r²SCAN+rVV10 predicts that Cs8VAs14O3F (P1) has a modulus of rigidity of 4 GPa and a modulus of elasticity in tension of 11 GPa. r²SCAN predicts that Y7Mg2H10 (I4/mmm, tetragonal) has a net spin moment of 0.00 μB/atom.